{"compound": "defect complex of an oxygen vacancy and an added fluorine atom near the a-SiO2/a-InGaZnO4 heterointerface", "system": "at a depth of 0.7 Å in amorphous InGaZnO4 from interface 2", "method": "DFT-r2SCAN", "remark": "one site in one model; a lower structure may be missing; not checked against measurements", "energy released on binding a free F atom, with the Fermi level at the valence-band maximum of amorphous InGaZnO4 [eV]": 3.57, "energy gain on capture of a free F atom (positive if bound), Fermi level at the centre of the a-InGaZnO4 gap [eV]": 4.32, "energy required to remove the F atom to a free atom, with the Fermi level at the CBM of amorphous InGaZnO4 [eV]": 5.08}